First-principles data

crystal & symmetry & case & method & remark & result \\
\hline
a-In–Ga–Zn–O with cation ratio In:Ga:Zn = 1:3:6 & - & H atom (neighbours Ga at 1.63 Å (which has 4 O), In at 1.94 Å (5 O), Zn at 2.20 Å (3 O); nearest O at 2.39 and 2.39 Å) at an O vacancy holding one H (charge -1; as H on metal; the missing O was bonded to 1 In, 1 Ga and 2 Zn; nearest metals Zn at 1.6 Å, Zn at 1.8 Å, Ga at 2.2 Å, In at 2.3 Å and Zn at 2.6 Å) & r2SCAN meta-GGA & such values missed their lab check, which had only other elements; a learned potential made the glass; it may ionize in a larger cell; metals trap two of the electrons, and in HSE06 such forms are almost never as stable as charge +1 & ²H C_Q 0.057 MHz; asymmetry parameter of the nuclear quadrupole interaction 0.68 \\
trigonal lithium niobate & - & Cr in an interstitial position (Cr$_\text{i}$) & HSE06 hybrid DFT & this charge state isn't settled & d$_{min}$(Cr–O), q = 0 1.96 angstrom \\
amorphous Si$_3$N$_4$ surface terminated with 4.3 NH$_2$ and 4.3 NH per nm² & - & etch step (*N)Si(OH)3 + H2O(g) → *NH + Si(OH)4(g) (H2O breaking the last Si-N back bond, with a neighbouring group of the surface as the proton's relay; once the site has reacted with 2 H2O), Si site, reactant r(Si-O) = 1.63, 1.64, 1.64 Å and r(Si-N) = 1.71 Å, rupture of the 1.71 Å bond, A$_{cell}$ = 1.16 nm² & HSE06-D3(BJ)//r2SCAN+rVV10 & not checked against measurements; a better way to the gas may need less; its edge-sharing tetrahedra may be unusually reactive; one patch of a glass that a learned potential made; one site of one small amorphous model; the surface is metastable, as it has a lower form & desorption energy of the gas-phase product 1.21 eV \\
2H-molybdenum diselenide & - & Pd dopant on a Mo site (Pd$_\text{Mo}$) & DD-RSH-CAM & - & ZPL position for electron capture by a center of charge 0 0.72 eV; relaxation energy for electron capture in charge state 0 0.04 eV; emission maximum assuming radiative electron capture by a center of charge 0 0.68 eV; PL band width W(300 K) for electron capture by the 0 state 0.11 eV \\
bare AlN(10-10) & - & C atom (bonded to O and Mo, and to N of the surface; C-O 1.29 Å, C-Mo 2.20 Å, C-surface N 1.44 Å) of intact adsorbed Mo(CO)6, coverage 1.08 per nm² & r2SCAN ΔSCF on r2SCAN+rVV10 geometries & not checked against measurements; a bond of the surface opens; less sure, as electrons probably drifted into a level that the hole pulls down & core-electron binding-energy shift of C 1s relative to C bonded to O and Mo in molybdenum hexacarbonyl vapour -2.24 eV; final-state (screening) part of the C 1s shift (relative to C bonded to O and Mo in gaseous hexacarbonylmolybdenum) -1.94 eV \\
bond-breaking step N$_2$H$_4$* → NH$_2$NH* + hydrogen adatom on molybdenum (110) with a preadsorbed N(CH$_3$)$_2$ density of 2.7 nm⁻² & - & surface cell area 1.12 nm² & optB88-vdW//rev-vdW-DF2 & the same calculation in rev-vdW-DF2 missed its lab check on clean surfaces' barriers & activation energy (E$_a$) relative to the adsorbed reactant state 0.46 eV; reverse activation barrier from the separately adsorbed products 1.91 eV; ΔE$_a$,app (covered − clean), with gas-phase reference states 0.20 eV \\
Ruddlesden-Popper Ca4Hf3O10 & - & (001) film at 0% biaxial strain, space group P21/c, the ideal Ruddlesden-Popper cell's axes a ≤ b, single domain at 0 K and fixed strain & DFT-LDA & not checked against measurements; the Ruddlesden-Popper cell can't hold tilts that may lower it & relative permittivity normal to the film between −1 and +1 MV/cm 23.6; induced OOP polarization at a bias field of 1 MV/cm 2.00 μC/cm2; energy stored per unit volume at a through-thickness field of 1 MV/cm 1.00 J/cm³ \\
a-In–Ga–Zn–O with cation ratio In:Ga:Zn = 2:1:3 & - & In atom (neighbours O at 2.07, 2.14, 2.14, 2.20, 2.23 and 2.62 Å; nearest metal Zn at 2.86 Å; 2.53 Å from the defect) at interstitial H (charge +1; as a hydroxyl; nearest metals Zn at 2.4 Å, In at 2.5 Å, Zn at 2.7 Å, In at 2.7 Å and Ga at 3.0 Å) & LAK on r2SCAN geometries & such values missed their lab check, which had only other elements; a learned potential made the glass; includes a lasting rearrangement of the glass & C_Q(¹¹⁵In) -193 MHz; asymmetry parameter of the nuclear quadrupole interaction 0.45 \\
Si2N2O & Cmc21 & Ni on Si's site, charge -2, spin 1, about C1 symmetry, nucleus: Ni with 1 O at 1.88 Å and 3 N at 1.93 to 1.96 Å, part of the defect and with the most spin & r2SCAN on HSE06 geometries & - & Voronoi atomic spin population ρ 1.663 electrons \\
Ir in place of one Al atom 5.8 Å below the Al-terminated RuAl(100) surface & - & - & BEEF-vdW on rescaled rev-vdW-DF2 geometries & the same calculation in rev-vdW-DF2 missed its lab check on pure metals & formation energy of substitutional Ir on the Al site (referenced to the elemental solids) 2.20 eV \\
HfZrO4 & Pc & W on Hf's site next to interstitial O, polar orthorhombic phase, Hf and Zr in alternate (001) planes, charge -1, spin 1/2, about C1 symmetry, nucleus: Hf with 7 O at 2.02 to 2.35 Å, 3.66 Å from the atom with the most spin & DD-PBE0 on HSE06 geometries & hardly checked against measurements for such a metal; the isotropic part lacks core polarization & isotropic hyperfine coupling constant of ¹⁷⁷Hf 8.82 MHz; dipolar ¹⁷⁷Hf hyperfine coupling constant T (A∥ = a$_{iso}$ + 2T) 0.52 MHz \\
BAs:Zn (F-43m, N_Zn = 5.7×10²⁰ cm⁻³, 1.56% of B sites) & - & neutral dopants in a periodic supercell, undoped r2SCAN lattice parameters, without SOC & r2SCAN meta-GGA & not checked against measurements & E$_V$ − E$_F$ (undoped host with the same number of holes in jellium) 0.252 eV \\